Task: estimate the HISS result for near-interface In_Si in an a-SiO2/a-InGaZnO4 stack (a-SiO2 side, 2.1 Å from interface 1, site with 4 O nearest neighbors) (remark: one site in one model; includes a wider rearrangement of the stack; involves a charge at which the stack's own anions bond to each other; not converged with the cell's size; its depth differs with its charge; the same calculation in HSE06 missed its lab check).
Answer: transition level above valence band of amorphous InGaZnO4 (+1/-1) 1.76 eV